Mg<sub>2</sub>VO<sub>4</sub> (I4<sub>1</sub>/amd) by r²SCAN+U (remark: the magnetic order is undecided) => total magnetic moment per atom 0.1 Bohr magnetons per atom
GdNi<sub>2</sub>Zn<sub>3</sub> (P6/mmm), (11-21) facet by r2SCAN meta-GGA => E<sub>vac</sub> − E<sub>F</sub> 3.8 eV